Relaxed structures from a DFT study of the Al vacancy at the perfect basal screw dislocation in AlN (P63mc)

They can include metastable forms and reference structures, such as a clean host or a free molecule. Learned potentials proposed many of the starting structures, and made any amorphous part.

The defect in the dipole's cell (Al287N288, charge -2, net moment 1 μB), relaxed in r2SCAN:
575
Lattice="16.2484 -14.9327 1.5532 16.1962 14.9327 -1.5536 0 0 12.4276" pbc="T T T"
N 22.719 7.191 -0.656
Al 10.129 7.757 -0.593
Al 20.927 7.772 -0.485
N 20.933 9.674 -0.457
N 20.924 4.725 -0.389
Al 11.938 5.278 -0.389
N 11.926 7.17 -0.436
N 17.317 7.188 -0.37
Al 15.524 7.77 -0.361
N 15.527 9.665 -0.357
Al 11.935 10.239 -0.441
Al 17.321 10.257 -0.355
Al 20.911 2.82 -0.276
N 15.528 4.694 -0.286
Al 17.322 5.289 -0.304
N 17.321 12.154 -0.282
Al 15.526 12.743 -0.252
N 11.925 2.188 -0.169
N 17.318 2.215 -0.14
Al 15.533 2.796 -0.145
Al 22.725 0.364 0.046
N 15.565 -0.287 0.108
N 20.981 -0.284 0.114
Al 17.36 0.316 0.07
Al 11.963 0.286 0.151
N 3.772 2.198 0.187
Al 29.053 2.801 0.203
Al 15.575 -2.185 0.253
N 10.203 -0.312 0.346
N 11.968 -2.798 0.351
Al 20.983 -2.179 0.351
N 25.425 2.179 0.421
Al 10.181 -2.199 0.497
Al 7.438 2.785 0.521
N 10.168 -5.268 0.622
Al 22.769 -4.657 0.627
N 22.769 -2.762 0.604
N 7.435 4.679 0.584
Al 25.441 5.278 0.611
N 26.391 -5.287 0.945
Al 6.535 -4.681 0.923
N 9.21 7.163 0.944
Al 23.641 7.772 0.864
N 6.521 -2.776 0.957
Al 23.663 2.788 1.006
N 23.658 4.695 0.956
Al 9.22 5.268 0.952
Al 26.418 -2.212 1.087
N 20.014 7.198 1.086
Al 12.83 7.764 1.126
N 12.836 9.653 1.122
Al 20.021 10.254 1.112
N 28.206 -2.808 1.217
Al 4.729 -2.205 1.172
N 9.175 2.18 1.232
N 12.84 4.684 1.192
Al 20.019 5.299 1.162
N 14.624 7.178 1.193
Al 18.221 7.774 1.173
N 18.224 9.672 1.19
Al 14.625 10.253 1.2
N 26.49 -0.338 1.322
Al 6.479 0.319 1.306
N 20.006 2.218 1.331
N 18.224 4.708 1.256
Al 14.632 5.282 1.251
N 14.634 12.147 1.286
Al 18.221 12.74 1.28
N 4.718 -0.305 1.376
N 14.624 2.199 1.426
Al 12.838 2.791 1.369
Al 18.225 2.806 1.385
N 31.782 -0.291 1.455
Al 1.119 0.303 1.471
Al 28.215 0.298 1.451
N 18.272 -0.28 1.647
Al 14.66 0.299 1.641
Al 20.069 0.324 1.629
N 14.653 -12.728 1.686
Al 18.239 -12.133 1.704
N 12.878 -0.301 1.72
N 18.258 -10.235 1.845
N 14.668 -2.783 1.825
Al 18.274 -2.177 1.815
N 28.163 2.203 1.754
Al 4.679 2.805 1.783
N 12.875 -10.235 1.928
Al 14.664 -9.647 1.859
Al 20.049 -9.637 1.931
N 14.664 -7.75 1.918
Al 18.261 -7.152 1.931
N 18.267 -5.259 1.915
Al 14.669 -4.678 1.911
N 20.063 -2.768 1.918
Al 12.876 -2.198 1.875
Al 9.223 0.267 1.892
N 6.433 2.171 1.941
Al 26.378 2.809 1.944
N 20.053 -7.746 2.018
Al 12.867 -7.166 1.988
N 12.875 -5.271 1.996
Al 20.066 -4.661 1.988
N 23.78 -0.286 1.984
N 9.24 -2.777 2.096
N 26.381 4.703 2.122
Al 6.503 5.271 2.127
N 9.24 -7.749 2.173
Al 23.666 -7.166 2.24
N 23.677 -5.271 2.209
Al 9.251 -4.679 2.189
Al 23.696 -2.164 2.174
N 22.724 7.188 2.439
N 7.457 -5.255 2.456
Al 25.471 -4.684 2.479
Al 7.455 -2.194 2.498
Al 22.728 5.281 2.51
Al 10.126 7.759 2.514
N 25.469 -2.799 2.581
N 10.149 4.677 2.553
Al 20.93 7.773 2.62
N 20.935 9.675 2.647
N 3.817 -2.78 2.727
N 7.503 -0.298 2.71
N 22.67 2.203 2.674
N 20.926 4.723 2.715
Al 11.936 5.279 2.718
N 11.922 7.171 2.671
N 17.316 7.188 2.734
Al 15.523 7.771 2.746
Al 11.924 10.245 2.667
Al 29.087 -2.193 2.805
Al 25.453 0.283 2.825
Al 10.148 2.792 2.774
Al 20.913 2.819 2.847
N 15.53 4.694 2.818
Al 17.323 5.291 2.801
N 15.526 9.666 2.752
Al 17.319 10.258 2.752
N 17.319 12.154 2.826
N 11.923 2.188 2.936
Al 15.523 12.744 2.859
N 2.023 -0.293 2.999
N 29.114 -0.3 2.984
Al 3.805 0.308 2.981
Al 30.879 0.302 3.036
N 17.316 2.209 2.962
Al 15.53 2.795 2.961
N 17.343 -12.731 3.236
N 15.568 -0.289 3.209
Al 17.361 0.31 3.174
Al 15.553 -12.136 3.255
N 20.954 -0.281 3.251
Al 11.96 0.287 3.257
Al 22.718 0.347 3.34
N 3.772 2.199 3.295
Al 29.064 2.797 3.319
N 15.568 -10.238 3.397
Al 17.358 -9.642 3.406
N 17.364 -2.773 3.38
Al 15.573 -2.187 3.361
N 20.955 -10.231 3.485
Al 11.969 -9.645 3.508
N 17.36 -7.748 3.477
Al 15.566 -7.159 3.471
N 15.571 -5.265 3.467
Al 17.368 -4.667 3.46
N 11.968 -2.796 3.457
Al 20.969 -2.175 3.477
N 10.201 -0.31 3.452
N 25.409 2.207 3.473
N 11.961 -7.746 3.551
Al 20.961 -7.155 3.59
N 20.967 -5.261 3.563
Al 11.968 -4.689 3.556
Al 10.181 -2.197 3.604
Al 7.438 2.785 3.629
Al 10.161 -7.165 3.707
N 10.17 -5.264 3.727
Al 22.762 -4.658 3.737
N 22.752 -2.764 3.711
N 7.435 4.679 3.691
Al 25.448 5.287 3.714
N 22.751 -7.766 3.768
N 26.383 -5.285 4.048
Al 6.534 -4.67 4.033
N 23.661 4.716 4.043
Al 23.644 7.776 3.967
N 6.521 -2.769 4.065
Al 23.659 2.814 4.107
Al 9.22 5.27 4.06
N 9.209 7.166 4.051
Al 26.388 -2.187 4.184
N 20.012 7.199 4.186
Al 12.827 7.765 4.232
N 12.831 9.654 4.226
Al 20.021 10.256 4.219
N 28.18 -2.8 4.323
Al 4.729 -2.2 4.28
N 26.417 -0.307 4.34
N 9.175 2.18 4.34
N 12.838 4.685 4.298
Al 20.016 5.302 4.268
N 14.621 7.178 4.298
Al 18.219 7.776 4.279
N 18.223 9.673 4.295
Al 14.619 10.255 4.306
Al 6.48 0.319 4.413
N 19.993 2.223 4.438
N 18.22 4.71 4.36
Al 14.63 5.283 4.356
N 14.621 12.149 4.392
Al 18.221 12.741 4.386
N 4.719 -0.302 4.484
Al 28.163 0.291 4.55
N 14.62 2.198 4.529
Al 12.835 2.791 4.475
Al 18.216 2.807 4.493
N 31.779 -0.292 4.57
Al 1.116 0.303 4.582
Al 14.656 0.298 4.744
N 14.66 -12.73 4.796
Al 18.238 -12.133 4.814
N 12.875 -0.302 4.824
N 18.255 -0.281 4.753
Al 20.046 0.331 4.764
N 14.667 -2.784 4.931
Al 18.267 -2.178 4.93
N 28.148 2.198 4.853
Al 4.679 2.805 4.891
N 12.88 -10.237 5.034
N 18.257 -10.236 4.953
Al 14.668 -9.648 4.968
Al 20.048 -9.639 5.039
N 14.666 -7.751 5.024
Al 18.26 -7.155 5.04
N 18.265 -5.262 5.024
Al 14.669 -4.679 5.02
N 20.054 -2.77 5.03
Al 12.876 -2.198 4.982
Al 9.223 0.266 5
N 6.434 2.171 5.049
Al 26.365 2.809 5.034
N 20.052 -7.749 5.125
Al 12.869 -7.165 5.097
N 12.875 -5.271 5.104
Al 20.063 -4.662 5.102
N 23.711 -0.272 5.082
N 9.241 -2.776 5.203
N 26.385 4.705 5.217
Al 6.503 5.27 5.235
N 9.245 -7.741 5.276
Al 23.663 -7.165 5.349
N 23.668 -5.271 5.317
Al 9.253 -4.678 5.296
Al 23.672 -2.16 5.289
N 22.719 7.209 5.533
N 7.458 -5.252 5.559
Al 25.46 -4.68 5.581
Al 7.456 -2.195 5.609
Al 22.725 5.311 5.598
Al 10.123 7.766 5.622
N 25.443 -2.802 5.67
N 22.661 2.224 5.73
N 10.15 4.676 5.66
Al 20.925 7.778 5.724
N 3.817 -2.78 5.833
N 7.503 -0.299 5.819
N 20.924 4.736 5.818
Al 11.936 5.281 5.825
N 11.92 7.174 5.778
N 17.314 7.19 5.838
N 20.932 9.678 5.753
Al 11.922 10.244 5.774
Al 29.067 -2.189 5.914
Al 25.416 0.284 5.912
Al 10.149 2.792 5.882
N 15.523 4.695 5.922
Al 17.317 5.292 5.905
Al 15.522 7.772 5.851
N 15.525 9.666 5.856
Al 17.319 10.258 5.858
N 17.318 12.154 5.93
N 11.924 2.187 6.044
Al 20.908 2.83 5.953
Al 15.521 12.743 5.96
N 2.024 -0.293 6.106
N 29.082 -0.297 6.086
Al 3.805 0.307 6.089
Al 30.853 0.299 6.142
N 17.302 2.211 6.063
Al 15.523 2.796 6.066
N 17.341 -12.731 6.346
N 15.551 -0.291 6.311
Al 17.341 0.312 6.278
Al 15.549 -12.139 6.369
N 20.949 -0.274 6.353
Al 11.962 0.286 6.365
N 3.772 2.198 6.403
Al 29.034 2.779 6.433
N 15.564 -10.241 6.509
Al 17.355 -9.645 6.516
N 17.357 -2.779 6.488
Al 15.57 -2.187 6.468
Al 22.705 0.395 6.503
N 25.387 2.215 6.547
N 20.955 -10.232 6.592
Al 11.971 -9.65 6.614
N 17.358 -7.752 6.585
Al 15.563 -7.163 6.581
N 15.568 -5.269 6.575
Al 17.365 -4.67 6.57
N 11.969 -2.797 6.566
Al 20.961 -2.166 6.597
N 10.202 -0.313 6.561
N 11.964 -7.75 6.657
Al 20.962 -7.16 6.697
N 20.97 -5.272 6.668
Al 11.968 -4.691 6.665
Al 10.181 -2.2 6.713
Al 7.439 2.783 6.736
Al 10.164 -7.165 6.816
N 10.17 -5.264 6.833
Al 22.759 -4.651 6.849
N 22.746 -2.756 6.832
N 7.436 4.676 6.799
Al 25.463 5.281 6.82
N 22.752 -7.769 6.877
Al 6.536 -4.683 7.144
Al 23.647 2.894 7.143
N 23.683 4.784 7.096
Al 23.64 7.735 7.087
N 26.375 -5.275 7.156
N 6.522 -2.777 7.173
Al 9.22 5.27 7.166
N 9.209 7.164 7.157
Al 26.364 -2.195 7.278
N 26.395 -0.365 7.338
N 20.007 7.206 7.288
Al 12.829 7.765 7.339
N 12.835 9.653 7.332
Al 20.022 10.246 7.329
N 28.174 -2.809 7.433
Al 4.73 -2.206 7.388
N 9.175 2.179 7.447
N 12.839 4.685 7.404
Al 20.003 5.309 7.373
N 14.623 7.178 7.405
Al 18.218 7.777 7.385
N 18.22 9.674 7.402
Al 14.622 10.254 7.411
Al 6.481 0.317 7.521
N 19.973 2.216 7.521
N 18.207 4.71 7.46
Al 14.632 5.282 7.464
N 14.628 12.148 7.496
Al 18.222 12.738 7.492
N 4.72 -0.306 7.592
N 14.622 2.199 7.64
Al 12.837 2.79 7.584
Al 18.211 2.805 7.593
N 31.775 -0.293 7.669
Al 1.112 0.302 7.686
Al 28.093 0.276 7.663
N 18.219 -0.283 7.838
N 14.642 -12.732 7.905
Al 18.238 -12.135 7.923
N 12.877 -0.302 7.934
Al 14.659 0.297 7.854
Al 20.034 0.315 7.878
N 14.667 -2.785 8.04
Al 18.275 -2.173 8.034
N 28.111 2.18 7.972
Al 4.68 2.804 7.998
N 12.867 -10.251 8.148
N 18.257 -10.237 8.061
Al 14.656 -9.656 8.078
Al 20.048 -9.639 8.147
N 14.661 -7.757 8.134
Al 18.258 -7.159 8.148
N 18.26 -5.271 8.132
Al 14.668 -4.681 8.128
N 20.045 -2.804 8.122
Al 12.876 -2.198 8.09
N 23.812 -0.232 8.126
Al 9.224 0.265 8.107
N 20.051 -7.75 8.234
Al 12.864 -7.173 8.208
N 12.873 -5.276 8.213
Al 20.061 -4.672 8.204
N 6.434 2.169 8.156
Al 26.295 2.702 8.169
N 9.239 -2.783 8.311
N 26.352 4.644 8.347
Al 6.504 5.27 8.341
N 9.259 -7.743 8.384
N 23.673 -5.267 8.425
Al 9.248 -4.689 8.405
Al 23.657 -2.124 8.414
Al 23.665 -7.161 8.456
N 7.456 -5.274 8.671
Al 25.461 -4.662 8.698
Al 7.456 -2.199 8.716
N 22.687 2.563 8.687
Al 22.71 5.164 8.713
N 22.718 7.144 8.652
Al 10.128 7.761 8.724
N 25.449 -2.773 8.809
N 10.151 4.676 8.766
Al 20.936 7.744 8.833
N 3.817 -2.785 8.941
N 7.503 -0.301 8.926
N 20.865 4.753 8.927
Al 11.938 5.278 8.932
N 11.924 7.17 8.884
N 17.317 7.188 8.948
N 20.934 9.66 8.861
Al 11.928 10.248 8.878
Al 29.076 -2.193 9.006
Al 10.149 2.791 8.988
Al 20.921 2.819 9.009
N 15.527 4.693 9.032
Al 17.323 5.289 9.015
Al 15.524 7.77 8.959
N 15.527 9.665 8.963
Al 17.319 10.257 8.965
N 17.319 12.154 9.037
Al 15.524 12.744 9.065
N 2.024 -0.295 9.21
N 29.082 -0.301 9.174
Al 3.805 0.306 9.194
Al 30.854 0.299 9.235
N 11.925 2.187 9.152
N 17.314 2.21 9.178
Al 15.531 2.794 9.176
N 15.56 -0.289 9.426
N 20.817 -0.331 9.396
Al 17.361 0.306 9.389
N 17.337 -12.733 9.452
Al 15.544 -12.14 9.471
Al 11.963 0.285 9.472
N 3.772 2.197 9.509
Al 29.032 2.793 9.524
N 15.563 -10.243 9.615
Al 17.353 -9.646 9.622
N 17.362 -2.773 9.598
Al 15.574 -2.185 9.575
Al 24.913 0.316 9.638
N 20.956 -10.233 9.7
Al 11.94 -9.675 9.726
N 17.357 -7.753 9.693
Al 15.563 -7.162 9.686
N 15.57 -5.267 9.682
Al 17.367 -4.666 9.675
N 11.969 -2.797 9.673
Al 20.967 -2.122 9.673
N 10.203 -0.314 9.667
N 11.953 -7.765 9.767
Al 20.963 -7.157 9.805
N 20.971 -5.269 9.777
Al 11.966 -4.691 9.772
Al 10.18 -2.202 9.819
N 25.324 2.199 9.781
Al 7.439 2.784 9.843
Al 10.159 -7.168 9.925
N 10.17 -5.266 9.945
N 22.754 -2.754 9.946
N 7.437 4.678 9.905
Al 25.428 5.263 9.936
N 22.753 -7.769 9.983
Al 22.76 -4.643 9.952
Al 6.534 -4.689 10.247
Al 23.564 2.805 10.25
Al 23.633 7.734 10.175
N 26.388 -5.284 10.256
N 6.521 -2.781 10.28
N 23.652 4.731 10.3
Al 9.222 5.27 10.273
N 9.213 7.165 10.264
Al 26.409 -2.163 10.4
N 20.01 7.203 10.412
Al 12.831 7.764 10.444
N 12.837 9.652 10.437
Al 20.023 10.245 10.43
N 28.193 -2.799 10.535
Al 4.73 -2.207 10.494
N 12.841 4.684 10.512
Al 20.008 5.301 10.484
N 14.625 7.177 10.513
Al 18.22 7.774 10.494
N 18.221 9.672 10.509
Al 14.626 10.254 10.518
N 26.455 -0.294 10.639
Al 6.48 0.318 10.627
N 9.175 2.179 10.553
N 20.01 2.235 10.638
N 18.212 4.709 10.579
Al 14.633 5.281 10.571
N 14.634 12.148 10.604
Al 18.222 12.738 10.599
N 4.719 -0.307 10.697
Al 28.177 0.309 10.749
N 14.625 2.199 10.748
Al 12.839 2.79 10.691
Al 18.23 2.804 10.702
N 31.776 -0.29 10.769
Al 1.114 0.302 10.789
Al 20.08 0.326 10.892
N 14.637 -12.732 11.007
Al 18.238 -12.134 11.027
N 12.879 -0.301 11.042
N 18.249 -0.269 10.979
Al 14.662 0.298 10.963
N 14.667 -2.784 11.147
Al 18.281 -2.163 11.136
N 28.131 2.212 11.074
Al 4.68 2.805 11.104
N 12.867 -10.242 11.249
N 18.258 -10.237 11.167
Al 14.656 -9.651 11.18
N 14.661 -7.754 11.239
N 18.265 -5.265 11.237
Al 14.668 -4.68 11.233
N 20.057 -2.78 11.245
Al 12.876 -2.197 11.197
Al 9.223 0.265 11.213
Al 20.049 -9.638 11.253
N 20.052 -7.749 11.341
Al 12.862 -7.174 11.309
Al 18.26 -7.155 11.252
N 12.873 -5.277 11.317
Al 20.064 -4.66 11.307
N 6.434 2.17 11.262
Al 26.327 2.797 11.278
N 9.238 -2.782 11.418
N 23.976 -0.316 11.35
Al 6.504 5.271 11.447
N 9.246 -7.757 11.49
N 23.682 -5.268 11.528
Al 9.246 -4.688 11.511
Al 23.731 -2.175 11.502
N 26.369 4.692 11.453
Al 23.668 -7.163 11.56
N 7.454 -5.276 11.775
Al 25.482 -4.686 11.798
Al 7.455 -2.197 11.82
Al 22.725 5.285 11.841
N 25.501 -2.811 11.91
N 10.151 4.676 11.873
N 3.817 -2.786 12.047
N 7.503 -0.3 12.031
N 22.674 2.211 11.974
Al 29.087 -2.188 12.116
Al 10.149 2.791 12.095
N 2.023 -0.294 12.316
N 29.108 -0.291 12.288
Al 3.805 0.306 12.3
Al 25.53 0.26 12.279
Al 30.876 0.303 12.346
N 17.339 -12.732 12.556
Al 15.546 -12.137 12.572
N 15.564 -10.239 12.717
Al 17.355 -9.643 12.726
N 17.364 -2.771 12.702
N 20.956 -10.232 12.806
Al 11.957 -9.655 12.829
N 17.359 -7.749 12.799
Al 15.564 -7.16 12.791
N 15.571 -5.265 12.787
Al 17.368 -4.664 12.778
N 11.956 -7.753 12.873
Al 20.963 -7.155 12.909
N 20.974 -5.262 12.883
Al 11.965 -4.692 12.876
Al 10.155 -7.171 13.027
N 22.754 -7.766 13.088
